[harmonic transition-state theory on rev-vdW-DF2] CHNH(ads) → HCN(ads) + H(ads) on the Mo(110) surface (remark: this method missed its lab check on barriers): log10 of the forward rate constant in s⁻¹ at 200 °C = 3.7, log10 of the forward rate constant in s⁻¹ at 300 °C = 5.4, log10 of the forward rate constant in s⁻¹ at 400 °C = 6.6, log10 of the reverse rate coefficient in s⁻¹ per surface site at 300 °C, for unit coverages of the reacting species = -1.6
[r2SCAN+rVV10] β-Si3N4(0001) with 6.0 NH2 and 6.0 NH per nm², C atom (bonded to O and 2 C) of intact adsorbed hexafluoroacetylacetone (enol), coverage 0.67 per nm² (remark: at best metastable, as a reacted form is lower): d(C–O) = 1.28 Å, d_min(C–C) = 1.37 Å, max. C-C bond distance = 1.53 Å, height relative to the topmost heavy atom of the surface before adsorption = 2.4 Å
[TASK] W_In point defect close to the interface of amorphous Al2O3 on amorphous In3GaZn2O8, 0.3 Å into the a-In3GaZn2O8 from interface 1 (remark: one site in one model; a metastable level in HSE06; the glass itself may hold the carrier; the same calculation in HSE06 missed its lab check): +2/+1 CTL referenced to the VBM of amorphous In3GaZn2O8 = 1.75 eV
[transition-state theory on PBEsol with r2SCAN+rVV10's prefactor] lone Ir adatom on an Ti-doped Ir(111) surface (1/4 of top-layer sites substituted) (remark: not checked against measurements; the added element's arrangement is assumed): rate constant k_hop(25 °C) per path, easiest direction = 120000 s⁻¹, rate constant k_hop(100 °C) per path, easiest direction = 3.5e+06 s⁻¹, rate constant k_hop(250 °C) per path, easiest direction = 1.6e+08 s⁻¹, rate constant k_hop(400 °C) per path, easiest direction = 1.3e+09 s⁻¹
[DFT (PBEsol)] wurtzite AlN with In on 8.33% of the cation sites, (0001) film at +2% biaxial strain, one quasi-random Al44In4N48 cell (remark: the same calculation in r2SCAN+rVV10 missed its lab check): k_t² = 11.6 %
[RPBE on rescaled rev-vdW-DF2 geometries] Si-terminated PtSi(011) with one Pt atom 4.0 Å below the surface replaced by Sn, lattice parameters b < a < c (remark: the same calculation in rev-vdW-DF2 missed its lab check on pure metals; metastable, as a structure with a displaced host atom lies lower): substitution energy E_sub (Sn from solid α-Sn, Pt to solid Pt) = 3.80 eV
[r2SCAN meta-GGA] amorphous In-Ga-Zn-O (In:Ga:Zn = 1:1:2), O atom (bonded to 1 In, 1 Ga and 2 Zn; to 1 Ga and 3 Zn without the defect; 3.12 Å from the defect) at an O vacancy holding one H (charge -1; as H on metal; the missing O was bonded to 2 In and 2 Zn; nearest metals Zn at 1.6 Å, In at 1.9 Å, Zn at 2.3 Å, In at 2.8 Å and Zn at 3.5 Å) (remark: such values missed their lab check; a learned potential made the glass; metals trap two of the electrons, and in HSE06 such forms are almost never as stable as charge +1): oxygen-17 quadrupolar coupling C_Q = 2.44 MHz, quadrupole asymmetry parameter η = 0.44
[r2SCAN-D4//ωB97X-D3(BJ)] dissociative ionization of gaseous Mo(O)H2 by electron impact to give rearranged MoH2⁺, neutral O and 2 outgoing electrons (remark: not checked against measurements): reaction threshold energy from thermochemistry at 0 K = 13.77 eV